Task: estimate the HSE06 result for CaHgF$_{4}$ [Cmmm, #65].
Answer: E$_{form}$ -2.75 eV atom⁻¹

Task: estimate the r²SCAN result for rhombohedral DyRh3PdPb [#160].
Answer: E$_{form}$ -0.46 eV atom⁻¹

Task: estimate the PBE result for TaNi$_{3}$ [P2$_{1}$/m, #11].
Answer: E$_{form}$ -0.37 eV atom⁻¹

Q: What does r²SCAN give for CsAlGeSi$_{4}$ [I-4m2, #119]?
A: The E$_{form}$ is -0.02 eV atom⁻¹.

Q: What does r²SCAN give for NdMnGe [Pnma]?
A: The E$_{form}$ is -0.65 eV atom⁻¹.

Task: estimate the PBE result for NaInTe$_{2}$ [I4/mcm, #140].
Answer: E$_{form}$ -0.58 eV atom⁻¹

Task: estimate the r²SCAN result for 1144-type KCaFe$_{4}$As$_{4}$.
Answer: E$_{form}$ -0.47 eV atom⁻¹

Task: estimate the r2SCAN+U result for SrVF$_{4}$ [Cmc2$_{1}$, #36].
Answer: E$_{form}$ -3.59 eV atom⁻¹

Task: estimate the r2SCAN+U result for Cs$_{2}$MnO$_{4}$ [Cmc2$_{1}$, #36].
Answer: E$_{form}$ -1.67 eV atom⁻¹

Q: What does PBE give for K$_{4}$CaU$_{3}$O$_{12}$ [Im-3m, #229]?
A: The E$_{form}$ is -2.84 eV atom⁻¹.

Q: What does r2SCAN+rVV10 give for NaGaO$_{2}$ [I-42d, #122]?
A: The E$_{form}$ is -2.08 eV atom⁻¹.

Task: estimate the PBE result for NaBi$_{3}$O$_{4}$I$_{2}$ [Cmcm, #63].
Answer: E$_{form}$ -1.19 eV atom⁻¹